DFT results

compound	system	functional	remark	E(slab with both reactants co-adsorbed) − E(slab) − ΣE(isolated molecules) [eV]	relative energy of the separated products (separated reactants = 0) [eV]	ΔE_rxn (separated reactants → separated products, best site found) [eV]	reaction energy before product desorption (relative to isolated reactants) [eV]
OH-terminated SiO₂(101) (α-cristobalite, single silanols, 4.9 OH nm⁻²)	etch step (*O)3Si(CH3) + HF(g) + H2O(g) → (*O)2SiF(CH3) + *OH + H2O(g) (HF breaking the Si-O back bond, with H2O as the proton's relay), simulation cell of 1.63 nm²	RPBE//r2SCAN+rVV10	not checked against measurements	-0.76	1.25	-0.06	1.12